First-principles data

Formula; Space group; Case; Functional; Nearest-neighbour Mo–Se distance, charge state +3 [Å]
rhombohedral Bi2Se3; R-3m; Mo interstitial defect; r2SCAN+rVV10; 2.65